Simulation summary

Formula	Symmetry	Case	Theory	Remark	Result
α-Sn	-	Mo substitutional, 1 in every 32 substituted	r²SCAN+rVV10	-	substitutional energy 3.16 eV
ordered Zr$_{0.5}$Ti$_{0.5}$Si$_2$	Pmma	-	TM	doubtful: it includes the strain energy of another functional's geometry	E$_{form}$ -0.76 eV/atom
intermetallic RuCo$_3$Cu$_4$Au	Imm2	-	PET-OMat-S (machine-learned potential)	-	G$_{VRH}$ 58.94 GPa; polycrystalline Young's modulus (Hill) 158.3 GPa; highest phonon frequency at q = 0 for the cell used in the calculation 241.3 cm-1; ν$_{VRH}$ 0.343; longitudinal acoustic velocity (polycrystalline average) 4.795 km s⁻¹; v$_t$ (polycrystal) 2.345 km s⁻¹
Hg$_2$ZnSeTe$_2$	Cm	-	Stillinger-Weber (force field)	-	lowest Γ-point phonon frequency excluding acoustic modes (imaginary reported as negative) 50.18 cm-1
IrRh2Pt	P4/mmm	Au substituting for Rh, 1 in 16	DFT (PBEsol)	-	substitutional energy 0.94 eV
titanium tantalum carbide Ti$_5$TaC$_5$	P$\bar{1}$	neutral Ta antisite on the Ti site (site 2 of 3), simulation box of 33 atoms	WC	doubtful: the average over energy may be far from the value at the Fermi level itself, and can even change the other way	density of states within about 0.4 eV of the Fermi energy 0.367 states/eV per atom
CuAsO4	I-4	Zn substituting for Cu, 1 in 4	r²SCAN+D3(BJ)-ATM	-	substitutional energy -0.87 eV
ordered GaP$_{0.5}$As$_{0.5}$	-	film, in (010) orientation,, thickness ≈ 14 Å, indexed as {11-20} in the underlying hexagonal cell	HISS	-	computed smallest valence-to-conduction band gap at the same k-point 1.608 eV